First-principles data

Compound & Space group & Method & Remark & Energy relative to the composition-weighted average of Hf5BN4 and Zr5BN4 in their I4/m forms [meV/atom] \\
\hline
ZrHf4BN4 & #87 & SCAN+rVV10 & doubtful: it includes the strain energy of another functional's geometry & 3.402 \\
Zr4HfBN4 & #8 & AM05 & doubtful: it includes the strain energy of another functional's geometry & 0.252 \\